Calculated properties

| Formula | System | Theory | Remark | E$_{vac}$ − E$_{VBM}$ [eV] |
|---|---|---|---|---|
| BiSbS$_3$ | atomically thin sheet, -1.6% biaxial strain in its plane | r2SCAN | doubtful | 6.30 |
| copper(II) fluoride (CuF$_2$) | atomically thin sheet | PBE | - | 7.61 |
| Pt$_3$TeS$_2$Se$_3$ | atomically thin sheet, -2% biaxial strain in its plane | LDA | - | 5.68 |
| Sn$_2$PtS$_2$Se$_4$ | atomically thin sheet, +3.2% biaxial strain in its plane | optB86b-vdW | doubtful | 6.09 |